First-principles data

With RPBE ΔSCF on r2SCAN+rVV10 geometries, we obtain for a surface Cu atom (bonded to 9 Cu, and to N of the adsorbate; 0.2 Å above the adsorbate-free surface's top heavy atom; one of 4 alike) beside the adsorbed product of the step Ti(NMe2)3* → Ti(NMe2)2* + NMe2* (earlier: Ti(NMe2)4 dissociates at its bond to NMe2) on bare Cu(111) (coverage 1.14 per nm²) (remark: its lab check passed, but had no case like this; the product may have lower forms) a Cu 2p3/2 core-level binding energy relative to EF (calibrated against one experimental peak) of 932.47 eV and a Cu 2p3/2 chemical shift referenced to the substrate's own Cu 2p3/2 line of -0.34 eV.